First-principles data

Task: estimate the DFT-r2SCAN result for orthorhombic KHClF (space group Ima2, No. 46).
Answer: electron effective mass along [100] 0.50 mₑ, b-axis electron effective mass 0.50 mₑ and electron effective mass along [001] 0.51 mₑ